First-principles data

2H-MoSe2 (P63/mmc) with Hf on 4.17% of the Mo sites (6.7×10²⁰ cm⁻³), bulk layered crystal, periodic array of neutral dopants, at the undoped r2SCAN+rVV10 lattice, no spin-orbit coupling; HSE06 on r²SCAN+rVV10 geometries (remark: not checked against measurements; its carriers are neither clearly free nor bound; the valence band edge is ill-defined); calculated mean energy of the impurity band in the gap (above the valence band edge) 0.10 eV; calculated bottom of the impurity band in the gap (above the valence band edge) 0.05 eV; calculated top of the impurity band in the gap (above the valence band edge) 0.21 eV; filling of the impurity band in the gap 6 %; share on Hf of the impurity band in the gap 9 %; share on Hf's neighbors of the impurity band in the gap 10 %
Se-doped 4H-SiC (P6₃mc, 1.3×10²¹ cm⁻³, 2.78% of Si sites substituted), periodically repeated neutral dopants, k site coordinated by 4 C, r2SCAN lattice constants of the pristine host, site symmetry 3m, no SOC; HSE06 on r²SCAN geometries (remark: not checked against measurements; another form is close in energy, and other methods may prefer it); calculated mean energy of the impurity band in the gap (above the valence band edge) 2.15 eV; calculated bottom of the impurity band in the gap (above the valence band edge) 1.68 eV; calculated top of the impurity band in the gap (above the valence band edge) 2.38 eV; filling of the impurity band in the gap 100 %; share on Se of the impurity band in the gap 22 %; share on Se's neighbors of the impurity band in the gap 44 %